Computed values

Q: What does r2SCAN give for a (110)-oriented SnVO4 surface (I4_1md) (9.2 Å film)?
A: The DOS within ~0.2 eV of E_F is 0.171 states/eV per atom, the spin polarisation near the Fermi level is 99.11 % and the maximum local spin moment is 1.168 μB.

Task: estimate the HSE03 result for neutral interstitial H in TaTi4C4 (I4/m) (36-atom cell).
Answer: DOS within ~0.4 eV of E_F 0.303 states/eV per atom

Q: What does WC give for Ba3PdO4 (I4/mmm)?
A: The formation enthalpy is -2.24 eV atom⁻¹.

Q: What does SG4 give for Cs5Na3Te8 (Cm) (remark: doubtful: the cells may differ in a second way, such as a distortion that only some of them made, so their differences needn't come from the stated change)?
A: The harmonic mean of the directional hole effective masses is 0.570 m₀.

Q: What does r2SCAN give for a neutral vacant Ga site in Ga2CdSiO6 (P-3m1) (40-atom cell)?
A: The total magnetic moment per cell is 3 μB and the maximum local spin moment is 0.808 μB.

Q: What does TASK give for a neutral vacant Ag site (site 2 of 2) in Ag2NaSbBr6 (R3) (30-atom cell) (remark: doubtful: the moment doesn't fit the electron count, so bands are partly filled on this k-mesh)?
A: The total magnetic moment per cell is 0.789 μB and the maximum local spin moment is 0.097 μB.

Task: estimate the EAM (force field) result for Mo5TiTa3 (Cm).
Answer: shear sound speed (polycrystalline) 2.760 km s⁻¹ and Debye temperature from elastic constants 361.2 K

Task: estimate the HSE06 result for Ac4Cu3AgO4SeS3 (Cm).
Answer: mean interatomic distance between copper and its 6 nearest neighbouring atoms 2.597 Å and mean interatomic distance between silver and its 6 nearest neighbouring atoms 2.690 Å

Task: estimate the vdW-DF3-opt1 result for Ga6CoLa (P4/mmm).
Answer: DOS within ~0.4 eV of E_F 0.412 states/eV per atom

Q: What does optB88-vdW give for a (100)-oriented slab of GaZn2CaSi (about 8 Å thick (on the ordered crystal's own axes)) (remark: doubtful)?
A: The DOS within ~0.2 eV of E_F is 0.308 states/eV per atom.

Q: What does MACE-MPA-0 (machine-learned potential) give for Co4TiGe6 (I-42m)?
A: The elastic constant C44 is 60.48 GPa, the ν (Hill average) is 0.325, the longitudinal wave speed c_L in a polycrystal is 5.595 km s⁻¹, the shear sound speed (polycrystalline) is 2.847 km s⁻¹ and the Debye temperature from elastic constants is 389.4 K.

Task: estimate the PBEsol result for Si incorporated on the Al sublattice (next to 2 P and 2 Sb) in Al3P2Sb (I-4m2) (1 in 15).
Answer: energy of substitution 1.42 eV